Computed values

Within r2SCAN+rVV10, the etch step *La + *OH + HF(g) → *La-F + H2O(g) (HF turning OH into H2O; once the site has reacted with 1 HF) on bare hexagonal La2O3(0001) (1.20 nm² cell) is found to have a length of the new La-F bond in the product of 2.72 Å.